Computed values

We ran r2SCAN+rVV10 on a non-defective In–O linkage near the a-SiO2/a-InGaZnO4 heterointerface (model 2) (0.2 Å into the amorphous SiO2 from interface 2, total charge 0, reaction: In-O + H2 → In-H + H-O) (remark: one path at one site in one model; may include a change elsewhere in the stack; not checked against measurements) and found that its initial-state energy, EIS, with the lone neutral site and H2 in the gas phase as the energy zero is -0.12 eV, its ETS relative to neutral site + H2(g) is 1.25 eV and its final-state energy on the reaction path, measured from the unreacted neutral site and isolated H2 is 1.10 eV.